First-principles data

| formula | system | theory | remark | result |
|---|---|---|---|---|
| amorphous SiO2 with 4.1 OH/nm² | inhibitor layer of butanethiol (bound by BuSH + OH* → C4H9S* + H2O), simulation cell cross-section 1.45 nm² | ωB97M-V//r²SCAN+rVV10 | r2SCAN+rVV10 missed its lab check on layers' densities and losses; one patch of a glass that a learned potential made; the slab has a lower form; this layer may not form | stepwise reaction energy per added molecule for a coverage increase from 0 to 0.7 molecules/nm² 0.20 eV; stepwise reaction energy per added molecule for a coverage increase from 0.7 to 1.4 molecules/nm² 0.33 eV; stepwise reaction energy per added molecule for a coverage increase from 1.4 to 2.1 molecules/nm² 0.10 eV; stepwise reaction energy per added molecule for a coverage increase from 2.1 to 2.8 molecules/nm² 0.24 eV |
| adsorbate-free Ru(0001) surface | ordered monolayer of the phosphonic acid C12H27O3P (R-PO(OH)2 → RPO3* + H2, R = dodecyl) | rev-vdW-DF2 | not checked against measurements; a small difference, which magnifies errors | grafting energy per additional molecule between grafting densities of 3.17 and 3.97 nm⁻² (negative = favourable) -3.4 eV; grafting energy per additional molecule between grafting densities of 3.97 and 4.54 nm⁻² (negative = favourable) -3.1 eV |